Calculated properties

Within r2SCAN molecular dynamics, one impact of a neutral 25 eV Ar atom on H-terminated Si(111) with 5.2 H per nm² replaced by F (polar angle 0°, aim 0.1 Å from highest Si, trajectory clearing H at 1.5 Å above the top by 0.10 Å and Si at the top by 0.10 Å, T_slab = 0 K, depth origin at the host's highest atom, positive downward) (remark: one trajectory, not a mean) is found to have a kinetic energy of the projectile (at 35.3 fs) of 8.49 eV, a kinetic energy of the projectile (at 46.9 fs) of 3.54 eV, a kinetic energy of the projectile (at 114.7 fs) of 0.01 eV, a kinetic energy of the projectile (at 195.7 fs) of 0.44 eV, a kinetic energy of the projectile (at 249.7 fs) of 1.70 eV and a kinetic energy of the projectile (at 291.7 fs) of 1.85 eV. One impact of a neutral 50 eV Ar atom on α-quartz SiO2(0001) with 9.7 geminal silanols per nm² and an OH-for-F exchange density of 9.7 nm⁻² (polar angle 0°, aim 0.1 Å from highest Si, trajectory clearing F at 1.3 Å above the top by 0.91 Å and Si at the top by 0.10 Å, T_slab = 0 K, depth origin at the host's highest atom, positive downward) was studied in r2SCAN molecular dynamics (remark: one trajectory, not a mean), where its kinetic energy of the projectile (at 25.9 fs) equals 10.23 eV, its kinetic energy of the projectile (at 38 fs) equals 5.02 eV, its kinetic energy of the projectile (at 66.5 fs) equals 1.97 eV, its kinetic energy of the projectile (at 137.9 fs) equals 0.73 eV, its kinetic energy of the projectile (at 200.6 fs) equals 0.79 eV and its kinetic energy of the projectile (at 264.7 fs) equals 0.79 eV. One impact of a neutral 5 eV F atom on free monolayer of h-BN (incident along the normal, aimed at a point 0.1 Å from the highest B atom, on a line that passes 0.10 Å from B at the top and 1.38 Å from N at the top, slab at 0 K, depths below the host's highest atom, negative above it) was studied in r2SCAN molecular dynamics (remark: one trajectory, not a mean), where its kinetic energy of the projectile (at 76.8 fs) equals 0.82 eV. One impact of a neutral 15 eV Ar atom on chlorinated monoclinic-phase HfO2(-111), 2.3 nm⁻² terminal Cl plus 6.9 nm⁻² bridging Cl (incident along the normal, aimed at a point 0.1 Å from the highest atom, which is Cl, on a line that passes 0.07 Å from Cl 2.1 Å above the top and 0.70 Å from Hf 0.2 Å below the top, slab at 0 K, depths below the host's highest atom, negative above it) was studied in r2SCAN molecular dynamics (remark: the total energy wasn't well conserved; one trajectory, not a mean), where its kinetic energy of the projectile (at 98.8 fs) equals 0.70 eV, its kinetic energy of the projectile (at 133.9 fs) equals 0.71 eV and its kinetic energy of the projectile (at 166.9 fs) equals 0.71 eV. One impact of a neutral 15 eV He atom on clean W(100) (incidence ⊥ surface, top-layer W 1.18 Å off the incident axis, another W 1.37 Å off it at depth 1.5 Å, slab T = 0 K, depth from the top host atom (+ below, − above)) was studied in r2SCAN molecular dynamics (remark: one trajectory, not a mean), where its kinetic energy of the projectile (at 436.4 fs) equals 0.08 eV.